Simulation summary

| compound | case | functional | remark | result |
|---|---|---|---|---|
| uncovered (-111) face of ZrO2 in the monoclinic phase | recoil ejection of Zr from the surface, Zr bonded to 6 O atoms of the slab and 0.90 Å lower than the highest atom, initial velocity along the outward normal, 1.33 nm² supercell, T = 0 K | HSE06 on r2SCAN geometries | not checked against measurements; the free atom's calculated spin isn't the real one's | energy cost of removing a neutral zirconium atom with all atomic positions fixed 23.94 eV |
| otherwise H-terminated Si(110) | band of the symmetric B-Cl stretch of Cl bonded to B (mixed with the motion of the slab's own bonds; Si-B stretch of B bonded to two Cl and Si; the lower in wavenumber of 2 such; one mode per cell) at the reacting site after the step BCl3(g) → BCl2* + Cl* (at two bonded surface atoms (bare Si and bare Si)), slab model with a cell area of 1.3 nm² | r2SCAN+rVV10 | the product may have lower forms; less sure, as it couples to atoms that were held | relative contribution of the named vibration to the band 30 % |